Calculated properties

1. Cs2Ni3S4 (Fmmm): DFT-r2SCAN formation energy -0.91 eV/atom